First-principles data

1. HfTiO4 (hafnium titanium oxide) [P2_1, No. 4]: PET-MAD-S 1.6+D3(BJ) (machine-learned potential) mean atomic volume 10.5 A^3/atom